Computed values

Within r2SCAN with spin–orbit coupling, electron carriers in ordered Mg0.2Hg0.4Cd0.4Te (space group I-4m2, tetragonal) (remark: The undoped crystal's own electrons and holes change the coefficient by 10 μV/K or more up to 10¹⁸ per cm³ at 900 K, and the second set's often at heavier doping and lower temperature too. Those values hang on the gap, and on giving electrons and holes the same relaxation time. r2SCAN usually makes a gap too narrow. HSE06 gives these bands a gap of 0.77 eV) is found to have a Seebeck coefficient at 300 K (doping 1e+18 per cm³) of -165 μV/K and a Seebeck coefficient at 300 K (doping 1e+19 per cm³) of -55 μV/K.

Electron carriers in beta-ZrSi was studied in r2SCAN with spin–orbit coupling (remark: The undoped crystal's own electrons and holes change the coefficient by 10 μV/K or more up to 10²¹ per cm³ at 300 K, up to 10²¹ at 600 K and up to 10²¹ at 900 K, and the second set's often at heavier doping and lower temperature too. Those values hang on the overlap, and on giving electrons and holes the same relaxation time. HSE06 gives these bands no gap), where its Seebeck coefficient at 300 K (doping 1e+18 per cm³) equals -12 μV/K, its Seebeck coefficient at 300 K (doping 1e+19 per cm³) equals -12 μV/K, its Seebeck coefficient at 300 K (doping 1e+20 per cm³) equals -12 μV/K and its Seebeck coefficient at 300 K (doping 1e+21 per cm³) equals -11 μV/K.

Electron carriers in calcium-ferrite-type CaGa2O4 was studied in r2SCAN with spin–orbit coupling, where its Seebeck coefficient at 300 K (doping 1e+18 per cm³) equals -348 μV/K, its Seebeck coefficient at 300 K (doping 1e+19 per cm³) equals -164 μV/K and its Seebeck coefficient at 300 K (doping 1e+20 per cm³) equals -46 μV/K.

Holes in SrAl4Sb2O12 (space group I4/m) was studied in HSE06 with spin–orbit coupling, where its Seebeck coefficient at 300 K (doping 1e+18 per cm³) equals 563 μV/K, its Seebeck coefficient at 300 K (doping 1e+19 per cm³) equals 366 μV/K, its Seebeck coefficient at 300 K (doping 1e+20 per cm³) equals 180 μV/K and its Seebeck coefficient at 300 K (doping 1e+21 per cm³) equals 49 μV/K.

Electron carriers in ordered MgTe0.2Se0.8 (space group I-4m2, tetragonal) was studied in r2SCAN with spin–orbit coupling, where its Seebeck coefficient at 300 K (doping 1e+18 per cm³) equals -306 μV/K, its Seebeck coefficient at 300 K (doping 1e+19 per cm³) equals -130 μV/K and its Seebeck coefficient at 300 K (doping 1e+20 per cm³) equals -33 μV/K.

Within HSE06 with spin–orbit coupling, p-type conduction in LaCuW2O8 (space group P-1, triclinic) is found to have a Seebeck coefficient at 300 K (doping 1e+18 per cm³) of 671 μV/K, a Seebeck coefficient at 300 K (doping 1e+19 per cm³) of 473 μV/K, a Seebeck coefficient at 300 K (doping 1e+20 per cm³) of 279 μV/K and a Seebeck coefficient at 300 K (doping 1e+21 per cm³) of 103 μV/K.

P-type conduction in Ca3AsBr3 (space group Pm-3m, cubic) was studied in r2SCAN with spin–orbit coupling, where its Seebeck coefficient at 300 K (doping 1e+18 per cm³) equals 457 μV/K, its Seebeck coefficient at 300 K (doping 1e+19 per cm³) equals 263 μV/K, its Seebeck coefficient at 300 K (doping 1e+20 per cm³) equals 102 μV/K and its Seebeck coefficient at 300 K (doping 1e+21 per cm³) equals 40 μV/K.

P-type conduction in LaCuOS (space group P4/nmm, tetragonal) was studied in r2SCAN with spin–orbit coupling, where its Seebeck coefficient at 300 K (doping 1e+18 per cm³) equals 609 μV/K, its Seebeck coefficient at 300 K (doping 1e+19 per cm³) equals 411 μV/K, its Seebeck coefficient at 300 K (doping 1e+20 per cm³) equals 221 μV/K and its Seebeck coefficient at 300 K (doping 1e+21 per cm³) equals 69 μV/K.

Electrons in AgGeSiP3 (space group Cm) was studied in HSE06 with spin–orbit coupling, where its Seebeck coefficient at 300 K (doping 1e+18 per cm³) equals -442 μV/K, its Seebeck coefficient at 300 K (doping 1e+19 per cm³) equals -256 μV/K, its Seebeck coefficient at 300 K (doping 1e+20 per cm³) equals -119 μV/K and its Seebeck coefficient at 300 K (doping 1e+21 per cm³) equals -44 μV/K.

Electron carriers in ordered Ba0.5Sr0.5AgSF (space group P4mm, tetragonal) was studied in r2SCAN with spin–orbit coupling, where its Seebeck coefficient at 300 K (doping 1e+18 per cm³) equals -378 μV/K, its Seebeck coefficient at 300 K (doping 1e+19 per cm³) equals -190 μV/K and its Seebeck coefficient at 300 K (doping 1e+20 per cm³) equals -59 μV/K.

Holes in Sr4Al6MoO16 (space group I-4m2) was studied in r2SCAN with spin–orbit coupling, where its Seebeck coefficient at 300 K (doping 1e+18 per cm³) equals 573 μV/K, its Seebeck coefficient at 300 K (doping 1e+19 per cm³) equals 376 μV/K, its Seebeck coefficient at 300 K (doping 1e+20 per cm³) equals 189 μV/K and its Seebeck coefficient at 300 K (doping 1e+21 per cm³) equals 58 μV/K.

Within HSE06 with spin–orbit coupling, p-type conduction in YGaO3 (space group C2/c, monoclinic) is found to have a Seebeck coefficient at 300 K (doping 1e+18 per cm³) of 623 μV/K, a Seebeck coefficient at 300 K (doping 1e+19 per cm³) of 426 μV/K, a Seebeck coefficient at 300 K (doping 1e+20 per cm³) of 234 μV/K and a Seebeck coefficient at 300 K (doping 1e+21 per cm³) of 81 μV/K.

P-type conduction in ordered Hf0.875Zr0.125O2 (space group P-1, triclinic) was studied in HSE06, where its Seebeck coefficient at 300 K (doping 1e+18 per cm³) equals 673 μV/K, its Seebeck coefficient at 300 K (doping 1e+19 per cm³) equals 475 μV/K, its Seebeck coefficient at 300 K (doping 1e+20 per cm³) equals 281 μV/K and its Seebeck coefficient at 300 K (doping 1e+21 per cm³) equals 96 μV/K.

Electrons in NbO2F (space group Ima2) was studied in HSE06 with spin–orbit coupling, where its Seebeck coefficient at 300 K (doping 1e+18 per cm³) equals -596 μV/K, its Seebeck coefficient at 300 K (doping 1e+19 per cm³) equals -398 μV/K, its Seebeck coefficient at 300 K (doping 1e+20 per cm³) equals -202 μV/K and its Seebeck coefficient at 300 K (doping 1e+21 per cm³) equals -41 μV/K.

Electron carriers in BiSeI (space group Pnma, orthorhombic) was studied in HSE06 with spin–orbit coupling, where its Seebeck coefficient at 300 K (doping 1e+18 per cm³) equals -575 μV/K, its Seebeck coefficient at 300 K (doping 1e+19 per cm³) equals -376 μV/K, its Seebeck coefficient at 300 K (doping 1e+20 per cm³) equals -178 μV/K and its Seebeck coefficient at 300 K (doping 1e+21 per cm³) equals -19 μV/K.

P-type conduction in DyMgIn (space group P-62m, hexagonal) was studied in r2SCAN with spin–orbit coupling (remark: The undoped crystal's own electrons and holes change the coefficient by 10 μV/K or more up to 10²⁰ per cm³ at 300 K, up to 10²¹ at 600 K and up to 10²¹ at 900 K, and the second set's often at heavier doping and lower temperature too. Those values, of which some even have their sign reversed, hang on the overlap, and on giving electrons and holes the same relaxation time. r2SCAN can close a real gap. In the DFT code and without spin-orbit coupling, HSE06 gives these bands no gap), where its Seebeck coefficient at 300 K (doping 1e+18 per cm³) equals -15 μV/K, its Seebeck coefficient at 300 K (doping 1e+19 per cm³) equals -15 μV/K, its Seebeck coefficient at 300 K (doping 1e+20 per cm³) equals -15 μV/K and its Seebeck coefficient at 300 K (doping 1e+21 per cm³) equals 23 μV/K.